compound; space group; theory; remark; result
TiCrB4; P6/mmm, #191; DFT (PBEsol); -; formation energy -0.75 eV per atom
Zn3MnO4; Pmmm; HSE06 hybrid DFT; doubtful; hole mass (harmonic mean over directions) 0.933 m_e